(111)-oriented polar orthorhombic Hf0.5Zr0.5O2 (space group Pca2_1) between short-circuited (0001)-oriented ruthenium electrodes, 6 cation planes thick, ordered alloy, at +2% biaxial strain, hcp Ru strained to fit the film, abrupt single-domain model, polarization counted from cubic fluorite, at the interface that the polarization points toward; r2SCAN+rVV10 (remark: not checked against measurements); number of contacts from film Hf to electrode Ru, normalized by interface area 12.7 per nm²; minimum distance between Hf in the film and Ru in the electrode 3.00 angstrom; mean contact distance between the film's hafnium and the electrode's ruthenium atoms 3.29 angstrom